With PBEsol, we obtain for zinc-blende GeSi (F-43m) (ordered model) a Ge self-force constant (same in all directions) of 12.0 eV/Å².
With PBEsol, we obtain for Ge_{As} in zinc-blende aluminum arsenide (No. 216) (in the q = -1 charge state) a Ge self-force constant (same in all directions) of 11.2 eV/Å².
Calculations on Ge_{Ga} in zinc-blende gallium phosphide (No. 216) (in the q = +1 charge state) with HSE06 yield a Ge self-force constant (same in all directions) of 13.8 eV/Å².
With r2SCAN, we obtain for Ge_{B} in zinc-blende boron phosphide (No. 216) (in the q = +1 charge state) a Ge self-force constant (same in all directions) of 23.3 eV/Å².